Computed values

When gaseous BiBr2 (name: bismuth dibromide) is calculated with binary-encounter-Bethe (BEB) theory on G0W0 levels//ωB97X-D3(BJ) (remark: not checked against measurements), the total ionisation cross section σ_ion for 70 eV electrons is 13.8 Å², the total ionisation cross section σ_ion for 100 eV electrons is 12.6 Å², the total ionisation cross section σ_ion for 200 eV electrons is 9.12 Å², the total ionisation cross section σ_ion for 500 eV electrons is 4.98 Å² and the total ionisation cross section σ_ion for 1000 eV electrons is 2.93 Å².
We ran HSE06 on r²SCAN geometries on a Zn atom (bonded to 5 O; 3.63 Å from the defect) at interstitial H (charge +1; as a hydroxyl; nearest metals Zn at 2.5 Å, In at 2.6 Å, Zn at 2.6 Å, Zn at 2.6 Å and In at 3.0 Å) in amorphous In-Zn-O with In:Zn = 1:2 (remark: such values missed their lab check; a learned potential made the glass; includes a lasting rearrangement of the glass; the sign means little, as η is near 1) and found that its ⁶⁷Zn quadrupolar coupling constant C_Q is -12.6 MHz.
When the band of the symmetric C-H stretch of CH2 bonded to C and N (2 modes per cell) at the reacting site before the step O-H* + (O)2Hf(NEtMe)2* → (O)3Hf(NEtMe)* + HNEtMe (earlier: Hf(NEtMe)4 binds at O-H and loses NEtMe as HNEtMe, then the grafted group loses NEtMe as HNEtMe to another O-H) on amorphous SiO₂ slab bearing 4.1 OH per square nanometer of surface (cell covering 1.5 square nanometres) is calculated with r²SCAN+rVV10 (remark: such values missed their lab check in r2SCAN+rVV10; one small patch, and a learned potential made the glass), the intensity-weighted average harmonic wavenumber is 2956 cm-1, the anharmonicity-corrected wavenumber (Morse model) is 2820 cm-1 and the ω_harm (D in place of H) is 2150 cm-1.
We ran LAK on r²SCAN geometries on an O atom (bonded to 2 In and 1 Zn; to 3 In and 1 Zn without the defect; 3.68 Å from the defect) at interstitial H (charge -1; as a hydroxyl; nearest metals Zn at 2.5 Å, In at 2.6 Å, In at 2.6 Å, Zn at 2.7 Å and In at 2.9 Å) in amorphous In-Zn oxide (In:Zn = 2:1) (remark: such values missed their lab check; a learned potential made the glass; it may ionize in a larger cell; metals trap two of the electrons, and in HSE06 such forms are almost never as stable as charge +1; includes a lasting rearrangement of the glass) and found that its electric quadrupole coupling constant C_Q of the O-17 nucleus is 3.79 MHz.
When Zn migration by the vacancy mechanism in RuTi (space group Pm-3m) (on Ti's site, paired with a vacancy of Ti, rich limits set by the pure elements or spontaneous vacancies, ignoring other compounds) is calculated with r²SCAN (remark: this method missed its lab check; may not be converged with the cell's size; an upper bound; diffusion in real samples may be far faster), the diffusion activation energy at the equilibrium vacancy concentration under Ru-rich conditions is 5.09 eV and the diffusion activation energy at the equilibrium vacancy concentration under Ti-rich conditions is 6.79 eV.
When the reaction Co(CO)3(NO)* → Co(CO)3* + NO* on Si-terminated CoSi2(111) precovered with 5.4 N per nm² (1.12 nm² cell) is calculated with rev-vdW-DF2 (remark: this method missed its lab check on clean surfaces' barriers; the layer has a lower arrangement that the search missed; the barrier may be too high, as the path starts above the reactants' lowest state; the saddle has no imaginary mode on a rigid slab; the surface itself rearranges; the layer rearranges into a higher form than its reference, and a lower one may exist; may include a further rebuilding of the surface; the layer is metastable; the clean surface's value is doubtful; it binds differently on the clean surface), the ΔETS relative to the clean surface (gas-phase reference for both) is -1.04 eV.
We ran r²SCAN+rVV10 on r²SCAN geometries on one impact of a neutral 25 eV Ar atom on monoclinic HfO₂(1̄11) hydroxylated with 2.3 nm⁻² terminal and 2.3 nm⁻² bridging OH, then with 4.6 nm⁻² of the OH exchanged for Cl (along the normal, straight-in line passing 0.71 Å from Cl (z = +1.5 Å) and 0.86 Å from Hf (z = −0.8 Å), z from the top, slab at 0 K, when the projectile feels its largest force) (remark: not checked against measurements; one trajectory, not a mean) and found that its E_pot relative to the resting slab plus the isolated projectile is 10.08 eV.
When the [12̄10] step (for a miscut toward (101̄0)) on the (101̄1) surface of cobalt metal (space group P6₃/mmc, no. 194) (one-layer step derived from non-reconstructed vicinal (404̄3), 17.0 Å terraces capped by a narrowly spaced plane pair, energetically preferred edge termination at the PBEsol level, its lowest-coordination site being Co with 8 nearest neighbors, results for the Co atom having 10 neighbors inside a 2.92 Å radius) is calculated with GGA-PBEsol, the outward displacement from the bulk position normal to the vicinal surface is 0.03 Å, the average relative bond-length change Δd/d_bulk is 0.0 %, the εd − EF (occupied states only) is -2.10 eV and the local magnetic moment is 1.66 Bohr magnetons.
We ran DD-PBE0 on HSE06 geometries on the niobium–yttrium complex (Nb_Zr–Y_Zr) in baddeleyite (zirconium(IV) oxide) (spin-1/2 center with charge +1 and roughly C1 symmetry) and found that its integrated spin density summed over all Nb sites is 0.00 electrons, its integrated spin density summed over all O sites is 1.04 electrons, its integrated spin density summed over all Y sites is -0.01 electrons and its integrated spin density summed over all Zr sites is -0.04 electrons.
When the lanthanum–titanium complex (La_Hf–Ti_Hf) in hafnon (hafnium(IV) silicate) (charge +1, spin 1, about C1 symmetry, nucleus: Si with 4 O at 1.60 to 1.64 Å, 1.64 Å from the atom with the most spin) is calculated with r²SCAN on HSE06 geometries, the net spin within the atom's Voronoi cell is -0.009 electrons.
We ran r²SCAN on diffusion of yttrium-site indium via yttrium vacancies in C-type yttrium sesquioxide (path: the lowest for long-range travel, charge -3) (remark: a rival form or path lies close; not checked against measurements) and found that its migration energy Em at ΔV/V0 = -1.5% (hydrostatic) is 2.420 eV, its migration energy Em at ΔV/V0 = +1.5% (hydrostatic) is 2.430 eV, its migration energy at -2% biaxial strain in the (001) plane for the most favorable orientation is 2.143 eV, its migration energy at +2% biaxial strain in the (001) plane for the most favorable orientation is 2.158 eV, its migration energy at -1% strain under uniaxial stress along [110], most favorable orientation is 2.392 eV and its migration energy at +1% strain under uniaxial stress along [110], most favorable orientation is 2.360 eV.
When perovskite SrZrO3 with 2 Gd for Sr and 1 Sr vacancy in 8 formula units (lowest arrangement found, stress-free, space group Pm, pseudocubic axes a ≤ b ≤ c) is calculated with LDA (remark: the same calculation in PBEsol on the r2SCAN+rVV10 structure missed its lab check), the ε∞,aa is 4.62, the clamped-ion permittivity along the b axis is 4.66 and the high-frequency dielectric constant along c is 4.76.